## AuScTe2 (space group P-42_1m)
hybrid DFT (HSE06) results
computed band gap: 0.68 eV

## Y2BeO4 (space group Pnma)
hybrid DFT (HSE06) results
computed band gap: 5.76 eV

## TlCrSeO6 (space group P312)
hybrid DFT (HSE06) results
computed band gap: 1.04 eV

## Sr4SnBiO (space group Cmcm)
r2SCAN+rVV10 results
computed band gap: 0.00 eV